We ran mBEEF on tetragonal CdKRbO2 (I4mm, #107) (+3% biaxial (001) strain at constant perpendicular cell length) and found that its electron effective mass is 0.70 m_e.

We ran sX-LDA on C14H12N2O4 (P-1) (at 3 GPa) (remark: doubtful) and found that its electron effective mass is 3.23 m_e.

We ran DFT-r2SCAN on tetragonal AlNaSiTe4 (I-4, #82) and found that its electron effective mass is 1.79 m_e.

When rhombohedral Zr2HfS3Se3 (R3, #146) (uniaxial strain ε = -1% along [11-20]) is calculated with rev-vdW-DF2 (remark: doubtful), the electron effective mass is 0.50 m_e.

We ran GLLB-SC on KNbO3 (P4mm) (+2% biaxial strain in the (110) plane, other dimensions held) (remark: doubtful) and found that its electron effective mass is 0.58 m_e.

When tetragonal BiGaRh2Nb2 (I-42d, #122) is calculated with DFT (LDA) (remark: doubtful), the electron effective mass is 0.20 m_e.

When Sr2NI (R-3m) is calculated with DFT-PBEsol, the electron effective mass is 0.48 m_e.

We ran BEEF-vdW on C6Al2Cl10N2S4 (P-1) (at 0.5 GPa) (remark: doubtful) and found that its electron effective mass is 2.03 m_e.

We ran DFT-HSE06 on chalcopyrite AlCuTe2 ((001) in-plane biaxial strain of +3%) and found that its electron effective mass is 0.14 m_e.

We ran LAK on TiGeSe4O12 (P-1) (remark: doubtful) and found that its electron effective mass is 3.38 m_e.

When monoclinic HfAu2SSe2 (C2/m, #12) is calculated with OFR2 (remark: doubtful), the electron effective mass is 0.45 m_e.

We ran r2SCAN+D3(BJ) on tetragonal CO2 (P42/mnm, #136) (at p = 3 GPa) (remark: doubtful: two programs disagree under rVV10) and found that its electron effective mass is 0.85 m_e.

When trigonal Nb2SrO6 (P-31m, #162) ((0001) in-plane biaxial strain of -2.4%) is calculated with vdW-DF2, the electron effective mass is 1.38 m_e.

When trigonal Cd3SSe2 (P3m1, #156) is calculated with DFT-HSE06, the electron effective mass is 0.13 m_e.

When SrCa2Tl4O9 (R32) is calculated with DFT-PBEsol, the electron effective mass is 0.30 m_e.

We ran DFT-PBEsol on K2Sb2TeSe3 (P1) (on the lattice of Rb2Sb2TeSe3) and found that its electron effective mass is 0.41 m_e.